Simulation summary

compound; symmetry; theory; result
Ta2V3Cr; R-3m, #166; SCAN+rVV10; density of states within about 0.2 eV of the Fermi level 0.673 states/eV per atom
ScTi2Al4; I4/mmm, #139; WC; density of states within about 0.2 eV of the Fermi level 0.955 states/eV per atom
AgGa3; P4/mmm, #123; DFT (PBEsol); "density of states within about 0.2 eV of the Fermi level 0.372 states/eV per atom; mean Fermi velocity 13.01 10⁵ m/s; elastic constant C11 80.65 GPa; elastic constant C12 67.85 GPa; elastic constant C13 67.03 GPa; elastic constant C33 77.03 GPa"
W4Al3; I4/mmm; HSE12s; density of states within about 0.2 eV of the Fermi level 0.370 states/eV per atom